Simulation summary

| formula | space group | case | theory | remark | result |
|---|---|---|---|---|---|
| Si2N2O | #36 | (110)-oriented surface, 4.7 Å film | PBE+D2 | doubtful: it includes the strain energy of another functional's geometry | surface formation energy 1.91 J/m2 |
| Hg2SeTe | R3m | - | r²SCAN+rVV10 | doubtful: it includes the strain energy of another functional's geometry | E_form -0.17 eV atom⁻¹ |
| WN2 | #187 | (11-20)-oriented surface, 7.2 Å film | PBEsol | - | surface formation energy 3.76 J/m2 |
| SrCdSnH2 | #156 | - | PBEsol | - | E_form -0.34 eV atom⁻¹ |
| Be6P2BiAs | Fmm2 | - | PBEsol+D3 | - | electronic DOS in a window of about ±0.4 eV centered on the Fermi energy 0.056 states/eV per atom |
| CuAl2-type AgIn2 | - | (101)-oriented surface, 8.9 Å film | PBE | doubtful | electronic DOS in a window of about ±0.2 eV centered on the Fermi energy 0.352 states/eV per atom |
| Ba7Ga4As9 | #59 | La incorporated on the Ba sublattice (10-fold site), 1 in 14 | PBEsol | - | cell parameter a 10.03 angstrom; length of lattice vector b 16.80 angstrom; unit cell dimension c 6.800 angstrom; average bond length at the dopant site (10 nearest neighbors) 3.222 angstrom; relative change in mean atomic volume -0.311 % |
| L10 CoPt | #123 | (110)-oriented surface, 3.8 Å film | PBE | - | avg. NN distance r_NN 2.507 angstrom; geometric slab thickness excluding atomic radii 1.885 angstrom; smallest interatomic separation 2.471 angstrom |
| LaY | #166 | (10-10)-oriented surface, 7.4 Å film | PBE | - | work function 3.02 eV |
| TaWN2 | #26 | (010)-oriented surface, 11.7 Å film | PET-MAD-S 1.6 (machine-learned potential) | - | surface formation energy 2.64 J/m2 |
| ordered K0.25Rb0.75H | #221 | - | B3LYP | - | calculated band gap E_g 4.09 eV |
| Ta2WCN2 | #38 | (010)-oriented surface, 13.8 Å film | PBEsol | - | calculated band gap E_g 0.00 eV |
| ordered Hf0.75Ti0.25Se2 | #10 | neutral Se vacancy defect (site 2 of 4), 24-atom cell, from the pure elements | SevenNet-l3i5+D3(BJ) (machine-learned potential) | - | formation energy 3.29 eV |
| In2GaAs2Sb | #44 | (010)-oriented surface, 19.3 Å film | r2SCAN | - | IP 4.74 eV |
| orthorhombic MgSiN2 | Pna21 | - | PBEsol | - | atomic volume 10.7 Å^3/atom |
| Cu2Al5 | #2 | Si incorporated on the Al sublattice (next to 8 Al and 4 Cu), 1 in 25 | WC | - | electronic DOS in a window of about ±0.4 eV centered on the Fermi energy 0.325 states/eV per atom |
| Ti8CN3 | Cmmm | O substituting for N (site 2 of 2), 1 in 6 | LDA | - | electronic DOS in a window of about ±0.4 eV centered on the Fermi energy 0.530 states/eV per atom |
| Ni3Te2 | #11 | (100)-oriented surface, 12.2 Å film | PBE | - | work function 4.33 eV |
| TiSi | Cmmm | (100) surface, 7.2 Å film | LDA | - | avg. NN distance r_NN 2.598 angstrom; geometric slab thickness excluding atomic radii 5.420 angstrom; smallest interatomic separation 2.564 angstrom |
| Nb3B2 | #127 | W incorporated on the Nb sublattice (6-fold site), 1 in 18 | PBE | - | cell parameter a 6.200 angstrom; unit cell dimension c 3.291 angstrom; average bond length at the dopant site (6 nearest neighbors) 2.446 angstrom; relative change in mean atomic volume -0.567 % |
| Cs3KAg2SbBi | #6 | - | PET-MAD-S 1.6 (machine-learned potential) | - | E_form -0.46 eV atom⁻¹ |
| CuAg2TeS3Cl | #8 | - | PBE | doubtful | m_h* (harmonic average over directions) 1.043 m₀ |
| ordered GaP0.4As0.6 | #8 | (010)-oriented surface, 7.9 Å film | revPBE | - | E_vac − E_CBM 3.81 eV |
| B2 RuAl | #221 | (110)-oriented surface, 4.2 Å film | PBE | - | electronic DOS in a window of about ±0.2 eV centered on the Fermi energy 1.491 states/eV per atom |